First-principles data

| Formula | Symmetry | Functional | Remark | Formation energy per atom [eV/atom] |
|---|---|---|---|---|
| PdTi₆Sb | Pm3̄ | DFT (LDA) | doubtful: it includes the strain energy of another functional's geometry | -0.42 |
| Sc₂GeTe | R3m | revTPSS | - | -1.04 |
| Ni₃Cd₂Si | R3̄m | DFT (PBEsol) | - | -0.27 |
| Ta4CN | I-4m2 | r²SCAN+rVV10 | doubtful: it includes the strain energy of another functional's geometry | -0.72 |
| LaHgSi | P63/mmc | PET-OMat-S (machine-learned potential) | - | -0.51 |
| MoFeTi | Imma | PET-OMat-S (machine-learned potential) | - | -0.09 |
| Hf4PtRh | P4/mmm | hybrid DFT (HSE06) | doubtful: it includes the strain energy of another functional's geometry | -0.76 |
| ScRhGe | P-62m | DFT (r2SCAN) | - | -1.07 |
| BaAg2SiSe2Te2 | C2 | DFT (PBEsol) | - | -0.62 |
| BiTi₂NaO₆ | R3 | DFT (r2SCAN) | - | -2.64 |
| Hg₃CdS₃Se | R3m | DFT (PBEsol) | - | -0.30 |
| Ba₅Sb₂OSe | P4/mmm | DFT (r2SCAN) | - | -1.87 |
| Zn₃MgF₈ | Immm | DFT (LDA) | - | -2.76 |
| IrLiK₂H₆ | P3̄m1 | hybrid DFT (HSE06) | - | -0.53 |
| NiLa₂Si | R3m | DFT (PBEsol) | - | -0.55 |
| Sn₈SrBa₃ | Pmn2₁ | PET-OMAD-S (machine-learned potential) | - | -0.58 |